Simulation summary

Within WC, FePd4Ni4 (I4/mmm) is found to have a density of states N(E) averaged over approximately E$_{F}$ ± 0.2 eV of 1.056 states/eV per atom, a spin polarisation near the Fermi level of -68.97 % and a maximum spin magnetic moment on a single atom of 3.162 Bohr magnetons.